With N12, we obtain for a V$_\text{Sc}^{0}$ center (site 2 of 3) in Sc$_{5}$AsSe$_{4}$ (space group Immm, No. 71) (30 atoms/cell) an electronic density of states near the Fermi level (within about 0.4 eV) of 0.531 states/eV per atom.